Simulation summary

Compound, Case, Functional, Remark, Result
isolated neutral N–La diatomic system, "lowest potential curve found, separated-atom asymptote set to zero", scalar-relativistic CCSD(T), not checked against measurements, interaction energy (1.1 Å apart) 32.49 eV; interaction energy (1.2 Å apart) 15.99 eV; interaction energy (1.3 Å apart) 6.178 eV; interaction energy (1.4 Å apart) 0.463 eV; interaction energy (1.5 Å apart) -2.769 eV
isolated neutral Mg–Y diatomic system, "lowest potential curve found, separated-atom asymptote set to zero", scalar-relativistic MP2, "not checked against measurements; less sure, as one determinant describes the pair poorly", interaction energy (1.5 Å apart) 17.41 eV; interaction energy (1.8 Å apart) 7.236 eV; interaction energy (2 Å apart) 4.303 eV; interaction energy (2.2 Å apart) 2.585 eV; interaction energy (2.6 Å apart) 1.152 eV
an isolated pair of neutral Cu and Ag atoms, "lowest electronic state found, relative to the separate atoms", scalar-relativistic ωB97M-V, not checked against measurements, interaction energy (0.3 Å apart) 8565.7 eV; interaction energy (0.35 Å apart) 5752.3 eV; interaction energy (0.4 Å apart) 3994.8 eV; interaction energy (0.45 Å apart) 2878.5 eV; interaction energy (0.5 Å apart) 2083.7 eV; interaction energy (0.6 Å apart) 1087.2 eV
isolated neutral Cl–Ga diatomic system, "lowest potential curve found, separated-atom asymptote set to zero", scalar-relativistic ωB97M-V, not checked against measurements, interaction energy (0.5 Å apart) 1030.1 eV; interaction energy (0.6 Å apart) 562.9 eV; interaction energy (0.7 Å apart) 316.7 eV; interaction energy (0.8 Å apart) 190.1 eV; interaction energy (0.9 Å apart) 120.2 eV; interaction energy (1 Å apart) 78.08 eV
isolated neutral Kr–Nb diatomic system, "lowest potential curve found, separated-atom asymptote set to zero", scalar-relativistic ωB97M-V, not checked against measurements, interaction energy (0.3 Å apart) 9267.0 eV; interaction energy (0.35 Å apart) 6178.9 eV; interaction energy (0.4 Å apart) 4319.2 eV; interaction energy (0.45 Å apart) 3154.1 eV; interaction energy (0.5 Å apart) 2271.0 eV; interaction energy (0.6 Å apart) 1223.8 eV
isolated neutral Mg–Ti diatomic system, "lowest potential curve found, separated-atom asymptote set to zero", scalar-relativistic r²SCAN, not checked against measurements; r2SCAN's free Ti atom has a configuration that isn't the lowest in CCSD(T), interaction energy (2.4 Å apart) -0.055 eV; interaction energy (2.6 Å apart) -0.406 eV
an isolated pair of neutral Ti and Pd atoms, "lowest electronic state found, relative to the separate atoms", scalar-relativistic r²SCAN, not checked against measurements, interaction energy (0.6 Å apart) 972.5 eV; interaction energy (0.7 Å apart) 542.4 eV; interaction energy (0.8 Å apart) 309.6 eV
an isolated pair of neutral O and Ti atoms, "lowest electronic state found, relative to the separate atoms", scalar-relativistic LDA, not checked against measurements, interaction energy (0.9 Å apart) 31.93 eV; interaction energy (1 Å apart) 15.00 eV; interaction energy (1.1 Å apart) 4.767 eV; interaction energy (1.2 Å apart) -1.680 eV; interaction energy (1.3 Å apart) -5.653 eV; interaction energy (1.4 Å apart) -7.900 eV
isolated neutral C–V diatomic system, "lowest potential curve found, separated-atom asymptote set to zero", scalar-relativistic CCSD(T), not checked against measurements, interaction energy (0.8 Å apart) 56.65 eV; interaction energy (0.9 Å apart) 30.75 eV; interaction energy (1 Å apart) 15.44 eV; interaction energy (1.1 Å apart) 6.826 eV; interaction energy (1.2 Å apart) 1.812 eV; interaction energy (1.3 Å apart) -1.104 eV
isolated neutral Li–I diatomic system, "lowest potential curve found, separated-atom asymptote set to zero", scalar-relativistic ωB97M-V, not checked against measurements, interaction energy (0.35 Å apart) 929.5 eV; interaction energy (0.4 Å apart) 671.7 eV; interaction energy (0.45 Å apart) 502.5 eV; interaction energy (0.5 Å apart) 384.0 eV; interaction energy (0.6 Å apart) 230.1 eV; interaction energy (0.7 Å apart) 140.6 eV
isolated neutral S–Co diatomic system, "lowest potential curve found, separated-atom asymptote set to zero", scalar-relativistic r²SCAN, not checked against measurements; r2SCAN's free Co atom has a configuration that isn't the lowest in CCSD(T), interaction energy (1.4 Å apart) 4.819 eV; interaction energy (1.5 Å apart) 0.921 eV; interaction energy (1.6 Å apart) -1.518 eV; interaction energy (1.8 Å apart) -3.713 eV
an isolated pair of neutral Na and Tc atoms, "lowest electronic state found, relative to the separate atoms", scalar-relativistic PBE0, not checked against measurements, interaction energy (0.5 Å apart) 943.2 eV; interaction energy (0.6 Å apart) 516.9 eV; interaction energy (0.7 Å apart) 303.2 eV; interaction energy (0.8 Å apart) 191.3 eV; interaction energy (0.9 Å apart) 125.1 eV; interaction energy (1 Å apart) 82.87 eV
isolated neutral Al–Ru diatomic system, "lowest potential curve found, separated-atom asymptote set to zero", scalar-relativistic r²SCAN, not checked against measurements, interaction energy (0.2 Å apart) 10432.0 eV; interaction energy (0.25 Å apart) 6392.9 eV; interaction energy (0.3 Å apart) 4180.6 eV; interaction energy (0.35 Å apart) 2895.2 eV; interaction energy (0.4 Å apart) 2082.9 eV; interaction energy (0.45 Å apart) 1501.6 eV
isolated neutral Ne–Tl diatomic system, "lowest potential curve found, separated-atom asymptote set to zero", scalar-relativistic PBE0, "not checked against measurements; lacks spin-orbit coupling, which matters here", interaction energy (0.9 Å apart) 162.1 eV; interaction energy (1 Å apart) 105.2 eV; interaction energy (1.1 Å apart) 68.93 eV; interaction energy (1.2 Å apart) 44.50 eV; interaction energy (1.3 Å apart) 28.86 eV; interaction energy (1.4 Å apart) 18.86 eV
an isolated pair of neutral Se and La atoms, "lowest electronic state found, relative to the separate atoms", scalar-relativistic LDA, not checked against measurements, interaction energy (1.3 Å apart) 66.30 eV; interaction energy (1.4 Å apart) 43.71 eV; interaction energy (1.5 Å apart) 27.82 eV; interaction energy (1.6 Å apart) 16.54 eV; interaction energy (1.8 Å apart) 3.305 eV; interaction energy (2 Å apart) -2.942 eV
an isolated pair of neutral N and Te atoms, "lowest electronic state found, relative to the separate atoms", scalar-relativistic r²SCAN, not checked against measurements, interaction energy (1 Å apart) 66.39 eV; interaction energy (1.1 Å apart) 40.30 eV; interaction energy (1.2 Å apart) 22.97 eV; interaction energy (1.3 Å apart) 11.93 eV; interaction energy (1.4 Å apart) 5.116 eV; interaction energy (1.5 Å apart) 1.066 eV
isolated neutral Zr–Ru diatomic system, "lowest potential curve found, separated-atom asymptote set to zero", scalar-relativistic MP2, "not checked against measurements; less sure, as one determinant describes the pair poorly", interaction energy (0.45 Å apart) 3556.5 eV; interaction energy (0.8 Å apart) 514.6 eV; interaction energy (1.2 Å apart) 58.47 eV; interaction energy (1.3 Å apart) 31.10 eV
isolated neutral K–Pt diatomic system, "lowest potential curve found, separated-atom asymptote set to zero", scalar-relativistic LDA, not checked against measurements, interaction energy (0.7 Å apart) 651.3 eV; interaction energy (0.8 Å apart) 383.4 eV; interaction energy (0.9 Å apart) 230.0 eV
an isolated pair of neutral K and Pd atoms, "lowest electronic state found, relative to the separate atoms", scalar-relativistic MP2, not checked against measurements, interaction energy (0.3 Å apart) 6127.3 eV; interaction energy (0.35 Å apart) 4173.7 eV; interaction energy (0.4 Å apart) 2908.5 eV; interaction energy (0.45 Å apart) 2096.5 eV; interaction energy (0.5 Å apart) 1550.9 eV; interaction energy (0.6 Å apart) 900.5 eV
an isolated pair of neutral Fe and Ga atoms, "lowest electronic state found, relative to the separate atoms", scalar-relativistic Hartree-Fock, not checked against measurements, interaction energy (0.25 Å apart) 8522.6 eV; interaction energy (0.3 Å apart) 5530.7 eV; interaction energy (0.35 Å apart) 3800.4 eV; interaction energy (0.4 Å apart) 2593.5 eV; interaction energy (0.45 Å apart) 1780.3 eV; interaction energy (0.5 Å apart) 1255.8 eV
isolated neutral Nb–Mo diatomic system, "lowest potential curve found, separated-atom asymptote set to zero", scalar-relativistic LDA, not checked against measurements, interaction energy (0.7 Å apart) 833.8 eV; interaction energy (0.8 Å apart) 502.8 eV; interaction energy (0.9 Å apart) 298.0 eV; interaction energy (1 Å apart) 175.0 eV; interaction energy (1.1 Å apart) 101.9 eV; interaction energy (1.2 Å apart) 57.91 eV
isolated neutral H–Al diatomic system, "lowest potential curve found, separated-atom asymptote set to zero", scalar-relativistic LDA, not checked against measurements, interaction energy (0.6 Å apart) 32.42 eV; interaction energy (0.7 Å apart) 20.26 eV; interaction energy (0.8 Å apart) 12.02 eV; interaction energy (0.9 Å apart) 6.473 eV; interaction energy (1 Å apart) 2.773 eV; interaction energy (1.1 Å apart) 0.335 eV
isolated neutral Zn–Sn diatomic system, "lowest potential curve found, separated-atom asymptote set to zero", scalar-relativistic CCSD(T), not checked against measurements, interaction energy (1.4 Å apart) 27.49 eV; interaction energy (1.5 Å apart) 17.84 eV; interaction energy (1.6 Å apart) 11.54 eV; interaction energy (1.8 Å apart) 4.600 eV; interaction energy (2 Å apart) 1.496 eV; interaction energy (2.2 Å apart) 0.140 eV
isolated neutral Ne–Ge diatomic system, "lowest potential curve found, separated-atom asymptote set to zero", scalar-relativistic ωB97M-V, not checked against measurements, interaction energy (1 Å apart) 49.56 eV; interaction energy (1.1 Å apart) 30.21 eV; interaction energy (1.2 Å apart) 18.79 eV; interaction energy (1.3 Å apart) 11.94 eV; interaction energy (1.4 Å apart) 7.751 eV; interaction energy (1.5 Å apart) 5.121 eV